DFT results

Formula, Space group, Case, Functional, Remark, Result
BiSbS4, Cmc2_1, (132) surface plane, r²SCAN+rVV10, -, surface energy 0.43 J/m2
Mg2NiO3, P6_3/mmc, -, r²SCAN+U, the magnetic order is undecided, net magnetic moment 0.33 μB/atom
NaBaHfSbO6, P21/m, -, hybrid DFT (HSE06), -, formation energy -2.53 eV/atom
MnTi6C3O6, P-31m, -, DFT (r2SCAN), -, volume 11.0 Å³/atom